Computed values

Crystal & Space group & System & Theory & Remark & Result \\
\hline
MgCuSb & Cmc21 & neutral Mg-on-Cu antisite, 24-atom cell & PBEsol & - & mean density of states in a window of roughly ±0.4 eV centred on E$_F$ 0.205 states/eV per atom \\
V$_2$W$_3$CN$_4$ & P3m1, No. 156 & neutral vacancy on the N sublattice (v$_{N}$) (site 3 of 4), simulation box of 40 atoms & BEEF-vdW & - & mean density of states in a window of roughly ±0.4 eV centred on E$_F$ 0.286 states/eV per atom \\
L12 ScIr3 & Pm-3m & neutral Sc-on-Ir antisite, 32-atom cell & HSE06 & - & mean density of states in a window of roughly ±0.4 eV centred on E$_F$ 0.692 states/eV per atom \\
Li$_3$CuAgO$_4$ & Cm, No. 8 & - & AM05 & - & mean density of states in a window of roughly ±0.4 eV centred on E$_F$ 0.429 states/eV per atom; largest atomic spin magnetic moment 0.001 μB \\
Zr$_5$Ru & P4/mmm, No. 123 & neutral vacancy on the Ru sublattice (V$_{Ru}$), simulation box of 24 atoms & vdW-DF-cx & doubtful: the average over energy may be far from the value at the Fermi level itself, and can even change the other way & mean density of states in a window of roughly ±0.4 eV centred on E$_F$ 1.205 states/eV per atom \\
cubic Laves phase LaAl2 & Fd-3m & Ge substituting for Al, 1 in 16 & LDA & - & mean density of states in a window of roughly ±0.4 eV centred on E$_F$ 0.635 states/eV per atom \\
Mg4Pd2Ag3 & P-3m1 & - & PBEsol & - & mean density of states in a window of roughly ±0.4 eV centred on E$_F$ 0.346 states/eV per atom \\
Fe$_4$Ir$_7$Ni & P$\bar{3}$m1, No. 164 & Zn substituting for Fe (Zn$_{Fe}$) (site 2 of 2), 25% Zn doping & r2SCAN & - & mean density of states in a window of roughly ±0.4 eV centred on E$_F$ 0.873 states/eV per atom; spin polarization ratio near the Fermi energy -14.20 %; total spin moment m$_s$ of the cell 11.05 μB; largest atomic spin magnetic moment 3.137 μB \\
MnFe$_6$CoB$_4$ & Cmm2, No. 35 & neutral Mn on the B site (Mn$_{B}$) (next to 2 B, 2 Co, 4 Fe and 2 Mn), simulation box of 36 atoms & PBEsol & doubtful & mean density of states in a window of roughly ±0.4 eV centred on E$_F$ 0.982 states/eV per atom; spin polarization ratio near the Fermi energy 2.96 %; total spin moment m$_s$ of the cell 30.3 μB; largest atomic spin magnetic moment 1.785 μB \\
Ag$_5$CuAl$_4$ & Pm, No. 6 & neutral Ag on the Al site (Ag$_{Al}$) (site 4 of 4), simulation box of 40 atoms & PBEsol & - & mean density of states in a window of roughly ±0.4 eV centred on E$_F$ 0.261 states/eV per atom \\
Au$_3$Ag$_2$Sn$_2$ & C2/m, No. 12 & In substituting for Ag (In$_{Ag}$), sublattice concentration 1/8 & HSE06 & - & mean density of states in a window of roughly ±0.4 eV centred on E$_F$ 0.259 states/eV per atom \\
Y$_3$Fe$_4$Si$_4$ & I$\bar{4}$3m, No. 217 & neutral Xe interstitial (Xe$_{i}$), simulation box of 33 atoms & HSE06 & - & mean density of states in a window of roughly ±0.4 eV centred on E$_F$ 0.407 states/eV per atom \\
Ba$_2$Rh$_3$IrSn$_4$ & P$\bar{4}$m2, No. 115 & - & mBEEF & - & mean density of states in a window of roughly ±0.4 eV centred on E$_F$ 0.604 states/eV per atom \\
Sr$_2$PdCu$_4$Sb$_3$ & P$\bar{4}$m2, No. 115 & neutral Pd on the Cu site (Pd$_{Cu}$) (site 2 of 3), simulation box of 30 atoms & HSE12 & - & mean density of states in a window of roughly ±0.4 eV centred on E$_F$ 0.244 states/eV per atom \\
VW$_2$Si$_6$ & I4/mmm, No. 139 & Mn substituting for vanadium (Mn$_{V}$), sublattice concentration 1/4 & r2SCAN & - & mean density of states in a window of roughly ±0.4 eV centred on E$_F$ 0.215 states/eV per atom \\
Sr4Pt2Au & R-3m & Ga substituting for Pt, 12.5% Ga & PBEsol & - & mean density of states in a window of roughly ±0.4 eV centred on E$_F$ 0.566 states/eV per atom \\
TaVW$_4$Mo$_2$ & P$\bar{4}$m2, No. 115 & neutral Ta on the vanadium site (Ta$_{V}$), simulation box of 32 atoms & r2SCAN & - & mean density of states in a window of roughly ±0.4 eV centred on E$_F$ 0.425 states/eV per atom \\
Hf$_2$TaPt$_9$ & P4/mmm, No. 123 & - & OFR2 & - & mean density of states in a window of roughly ±0.4 eV centred on E$_F$ 0.627 states/eV per atom \\
TiW$_2$Mo$_4$Al & R$\bar{3}$m, No. 166 & Ta substituting for Mo (Ta$_{Mo}$) (next to 1 Al, 3 Ti and 4 W), sublattice concentration 1/16 & r2SCAN+SOC & - & mean density of states in a window of roughly ±0.4 eV centred on E$_F$ 0.758 states/eV per atom \\
Nb$_5$Co$_5$RuPt & Imm2, No. 44 & - & HISS & - & mean density of states in a window of roughly ±0.4 eV centred on E$_F$ 0.475 states/eV per atom; spin polarization ratio near the Fermi energy 20.04 %; largest atomic spin magnetic moment 1.921 μB \\
1T-PtSe$_2$ & - & vanadium substituting for Pt, sublattice concentration 1/9 & r2SCAN & - & mean density of states in a window of roughly ±0.4 eV centred on E$_F$ 0.230 states/eV per atom; spin polarization ratio near the Fermi energy 33.25 %; total spin moment m$_s$ of the cell 1.897 μB; largest atomic spin magnetic moment 1.797 μB \\
AgGaTe2 & R3m & neutral Te-on-Ga antisite, 28-atom cell & MVS & doubtful: the average over energy may be far from the value at the Fermi level itself, and can even change the other way & mean density of states in a window of roughly ±0.4 eV centred on E$_F$ 0.197 states/eV per atom \\
Sc$_6$InAl$_5$ & C2/m, No. 12 & Cd substituting for Al (Cd$_{Al}$) (site 3 of 3), sublattice concentration 1/10 & SCAN & - & mean density of states in a window of roughly ±0.4 eV centred on E$_F$ 0.516 states/eV per atom \\
AgCu4In & F-43m & neutral Ag vacancy, 24-atom cell & rMS-RPBEl & - & mean density of states in a window of roughly ±0.4 eV centred on E$_F$ 0.357 states/eV per atom \\
Hf$_3$TiMo$_4$N$_4$ & I4mm, No. 107 & - & PBEsol & - & mean density of states in a window of roughly ±0.4 eV centred on E$_F$ 0.461 states/eV per atom; shear modulus (VRH average) 151.3 GPa; Young's modulus E in the Hill approximation 382.5 GPa; Γ-point frequency of the computational cell's topmost phonon branch 613.2 1/cm; mixing energy relative to HfMoN and TiMoN in the P4/nmm structure 14.82 meV atom⁻¹; Hill-averaged Poisson ratio 0.264 \\
Sr$_4$Zn & I4/mmm, No. 139 & - & vdW-DF3-opt1 & - & mean density of states in a window of roughly ±0.4 eV centred on E$_F$ 1.116 states/eV per atom \\
HfZrVS6 & R3 & - & r2SCAN+D3(BJ) & - & mean density of states in a window of roughly ±0.4 eV centred on E$_F$ 0.346 states/eV per atom; spin polarization ratio near the Fermi energy 84.51 %; largest atomic spin magnetic moment 1.179 μB \\
Zr$_8$N$_7$ & C2/m, No. 12 & S substituting for N (S$_{N}$) (site 4 of 4), sublattice concentration 1/14 & BEEF-vdW & - & mean density of states in a window of roughly ±0.4 eV centred on E$_F$ 0.392 states/eV per atom \\
Y2CrAgC & P4/mmm & In substituting for Ag, 1 in 6 & r2SCAN & - & mean density of states in a window of roughly ±0.4 eV centred on E$_F$ 0.375 states/eV per atom; spin polarization ratio near the Fermi energy -3.01 %; total spin moment m$_s$ of the cell 15.42 μB; largest atomic spin magnetic moment 2.608 μB \\
Ba6Au3Cu9Zn2As10 & C2 & close pair & SG4 & - & mean density of states in a window of roughly ±0.4 eV centred on E$_F$ 0.317 states/eV per atom \\
skutterudite RhP$_3$ & - & Fe substituting for Rh (Fe$_{Rh}$), sublattice concentration 1/8 & HSE06 & - & mean density of states in a window of roughly ±0.4 eV centred on E$_F$ 0.093 states/eV per atom \\
Au$_5$Cu$_2$ & C2/c, No. 15 & - & r2SCAN & - & mean density of states in a window of roughly ±0.4 eV centred on E$_F$ 0.294 states/eV per atom \\